First-principles data

Formula	Space group	Functional	Calculated E_g [eV]
SrIr2As2	P3221	HSE06 hybrid DFT	0.5